r2SCAN+D4 gives CaThI₂Br₄ (space group C2) an electron effective mass of 1.59 m_e.